Simulation summary

r2SCAN predicts that a (001)-oriented surface of CuIn₃P₂S₂ (P-4m2) (half a plane of Cu termination above S) has an isotropic surface stress f (tensile positive) of -0.2 N/m.

r2SCAN predicts that a (001)-oriented surface of BiMnO₃ (Pnma) (2 O termination above O) has an isotropic surface stress f (tensile positive) of 1.1 N/m.

r²SCAN+rVV10 gives a (010)-oriented surface of BaAl₂Se₄ (Cccm) (half a plane of Ba termination above Se) an isotropic surface stress f (tensile positive) of 0.0 N/m.

r2SCAN gives the (010) surface of Co2Al9 (P21/c) (ending in Al over Al) an isotropic surface stress f (tensile positive) of 0.8 N/m.

r2SCAN gives a (001)-oriented surface of NpPt (Cmcm) (NpPt termination above NpPt) an isotropic surface stress f (tensile positive) of 0.8 N/m.

r2SCAN gives a (110)-oriented surface of L21 GdAg₂In (GdAg₂In termination above GdAg₂In) an isotropic surface stress f (tensile positive) of 1.4 N/m.

r2SCAN gives a (101)-oriented surface of TbPS₄ (I4₁/acd) (3 S termination above Tb₂S₂) (remark: 4f levels left out) an isotropic surface stress f (tensile positive) of 0.1 N/m.

r2SCAN gives a (1-11)-oriented surface of ordered TiGe₀.₁₂₅Si₀.₈₇₅ (P-1) (4 Si termination above 4 Ti) an isotropic surface stress f (tensile positive) of 2.0 N/m.

r2SCAN predicts that the (110) surface of LaRh3Si2 (Imma) (ending in half a plane of Rh over Si) has an isotropic surface stress f (tensile positive) of 1.2 N/m.

r2SCAN predicts that a (10-11)-oriented surface of ψ-Au₃In₂ (Au termination above AuIn₂) has an isotropic surface stress f (tensile positive) of 0.6 N/m.

r2SCAN predicts that the (10-1) surface of LiBa2ReN4 (P21/m) (ending in Ba over Li) has an isotropic surface stress f (tensile positive) of 0.8 N/m.

r2SCAN gives the (001) surface of Ag2CuP4O12 (C2/c) (ending in Ag (out of AgPO2) over O, O, P, O, PO2 (out of AgPO2), CuO2 and AgPO2) an isotropic surface stress f (tensile positive) of 0.0 N/m.

r2SCAN gives the (100) surface of LaNi2Sn2 (P4/nmm) (ending in LaNi2Sn2 over LaNi2Sn2) an isotropic surface stress f (tensile positive) of 1.9 N/m.

r2SCAN predicts that a (10-10)-oriented surface of LaNiP (P6₃/mmc) (Ni (out of NiP) termination above P (out of NiP) and 2 La) has an isotropic surface stress f (tensile positive) of 0.0 N/m.

r²SCAN+rVV10 predicts that a (11-1)-oriented surface of BaAuSbTe₃ (P2₁/m) (Te termination above Ba) has an isotropic surface stress f (tensile positive) of 0.4 N/m.

r2SCAN predicts that the (110) surface of Ta2C (Pnnm) (ending in Ta over Ta and 2 C) has an isotropic surface stress f (tensile positive) of 2.1 N/m.

r2SCAN gives a (011)-oriented surface of SrAg₂ (Imma) (Ag termination above SrAg) an isotropic surface stress f (tensile positive) of 0.3 N/m.

r2SCAN gives a (100)-oriented surface of Cs₃MgH₅ (I4/mcm) (Cs termination above 2 H) an isotropic surface stress f (tensile positive) of 0.1 N/m.

r2SCAN predicts that a (10-10)-oriented surface of Ta₂N (P-31m) (half a plane of Ta₂N termination above Ta₂N) has an isotropic surface stress f (tensile positive) of 0.9 N/m.

r2SCAN predicts that the (110) surface of Ni2GeSi (Pmc21) (ending in GeSi over 2 Ni) has an isotropic surface stress f (tensile positive) of 0.2 N/m.

r2SCAN predicts that a (101)-oriented surface of L10 NbIr (NbIr termination above NbIr) has an isotropic surface stress f (tensile positive) of 4.2 N/m.

r²SCAN+rVV10 predicts that a (10-1)-oriented surface of Bi₃SbSe₃ (P2₁/m) (Bi termination above Sb) has an isotropic surface stress f (tensile positive) of 0.4 N/m.

r2SCAN predicts that a (10-14)-oriented surface of La₂MgRuO₆ (R-3) (2 O termination above La₂MgRuO₂) has an isotropic surface stress f (tensile positive) of 0.4 N/m.

r2SCAN gives a (101)-oriented surface of CaRu₂Ge₂ (I4/mmm) (half a plane of Ca termination above Ru) an isotropic surface stress f (tensile positive) of 0.7 N/m.

r2SCAN gives a (100)-oriented surface of TaMoC (P4/nmm) (half a plane of TaMoC termination above TaMoC) an isotropic surface stress f (tensile positive) of 2.2 N/m.

r2SCAN gives a (110)-oriented surface of CdBeS₂ (I-42d) (S termination above CdBe) an isotropic surface stress f (tensile positive) of 0.4 N/m.